dehydrated amorphous SiO2 with 1.4 free OH groups per nm² and strained, exposed Si atoms, reaction PH3 → PH2* + H* (with the H going to the surface's O, opening one of the surface's Si-O bonds), 1.45 nm² of surface per supercell by optB88-vdW//r²SCAN+rVV10 (remark: r2SCAN+rVV10 missed its lab check on barriers; one patch of a glass that a learned potential made; the slab has a lower form) => barrier height measured from the adsorbed state 0.93 eV, transition-state energy relative to the separated reactants 0.25 eV
the gas-phase ion-pair formation e⁻ + Sr(allyl)2 → Sr(allyl)⁺ + allyl⁻ + e⁻ by B2GP-PLYP-D3(BJ)//ωB97X-D3(BJ) (remark: not checked against measurements) => thermodynamic threshold energy at 0 K 6.94 eV
dissociation of ScCl3(NH3) into ScCl2(NH3) and Cl in the gas phase by r²SCAN-D4//ωB97X-D3(BJ) (remark: not checked against measurements) => BDE(0 K) 5.34 eV
Cp adsorbed on Al/Ni-terminated NiAl(110) precovered with 12.8 Al per nm², slab area 0.94 × 10⁻¹⁴ cm² per cell by rev-vdW-DF2 => minimum bond length from adsorbed-species carbon to surface aluminum 2.29 Å, C-C bond length of the adsorbed species 1.42 Å
polar orthorhombic (Pca21) HfO2 with Zr on 50% of the cation sites, with the dopants filling adjacent cation planes in turn, normal to the polar phase's a axis, stress-free, Hf16Zr16O64 cell, lowest unconstrained path found for polarization reversal in 32 formula units by r²SCAN+rVV10 (remark: not checked against measurements) => activation barrier for ferroelectric switching 55.2 meV per formula unit
gas-phase dissociation ZnEt2(SMe2)⁺ → ZnEt(SMe2)⁺ + C2H5 by ωB97M-V//ωB97X-D3(BJ) (remark: not checked against measurements) => D(0 K) 0.61 eV
H3O⁺-assisted hydrolysis of Ga(OH)2(H2O)–PH2 (a cluster mimicking GaP) at the Ga–P bond in water, reactants plus 2 explicit H2O, etchant conc. 1 M, hydrolysis route by PBE0-D3(BJ)/SMD//B3LYP-D4 (remark: this method missed its lab check; a structure keeps a stray imaginary mode; includes the metal's uptake of water; the metal may hold too few waters) => free-energy change at 25 °C from the separated reactants to the intermediate with the bond unbroken and no new group besides water on the metal -12.2 kJ mol⁻¹
H-terminated InP(001)-(2×2), reaction SiH4(g) + H* → SiH3* + H2(g) (exchange with a surface group; the molecule's H atom bonds to the surface group's H atom, and the rest of the molecule stays on the surface) at a surface P atom, a single H on every dimer, surface cell of 1.39 nm² by r²SCAN+rVV10 (remark: not checked against measurements) => precursor-state adsorption energy before reaction (negative = bound) -0.29 eV, ΔE_rxn from the separated reactants to the separated products 0.31 eV, energy change from separated reactants to products still adsorbed on the surface 0.28 eV, E_des of the gaseous product 0.03 eV
wurtzite GaN doped with 16.7% Sc on the cation sites, (0001)-oriented film at -3% biaxial strain, single Ga40Sc8N48 special quasirandom structure, monodomain by r²SCAN+rVV10 => clamped-ion piezoelectric stress constant e33 -1.04 C/m², internal-strain part of the piezoelectric stress constant e33 1.61 C/m², elastic constant C33 without internal-strain relaxation 456 GPa
the reaction Ta(CH3)3Cl2* → Ta(CH3)3Cl* + Cl* on Si-terminated TaSi2(10-12) by RPBE//rev-vdW-DF2 (remark: this method puts whole depositions too far uphill) => reaction energy for separately adsorbed reactants and products -0.59 eV
CHCCCCH* → CHCCC* + CH* on Mo(110) by optB88-vdW//rev-vdW-DF2 (remark: not checked against measurements) => reaction energy for separately adsorbed reactants and products -0.76 eV
amorphous Si3N4 with 4.3×10¹⁴ cm⁻² NH2 and 4.3×10¹⁴ cm⁻² NH, reaction W(CO)6 → W(CO)5* + CO, 1.16 nm² of surface per supercell by rev-vdW-DF2//r²SCAN+rVV10 (remark: not checked against measurements; its edge-sharing tetrahedra may be unusually reactive; one patch of a glass that a learned potential made; the slab has a lower form) => adsorbed-product state energy with respect to the isolated reactants -0.18 eV, ΔE_rxn (separated reactants → separated products) 0.12 eV, product desorption energy 0.30 eV